## GaAs, arsenic self-interstitial (As(i)), charge 0, spin 1/2, about Cs symmetry, nucleus: As with 4 Ga at 2.42 to 2.46 Å, 4.03 Å from the atom with the most spin, mean of 2 alike
HSE06 results
quadrupole coupling constant e²qQ/h of ⁷⁵As: -13.2 MHz
asymmetry parameter η: 0.87
spin density integrated over the atom's Voronoi cell: 0.011 electrons
atomic s spin population ρs (PAW sphere): 0.001 electrons
atomic p spin population ρp (PAW sphere): 0.005 electrons